[DFT-LDA] CuZnSb [Cmcm], with the lattice vectors of CuZnBi: density of electronic states g(E) within roughly 0.2 eV on either side of the Fermi level = 0.287 states/eV per atom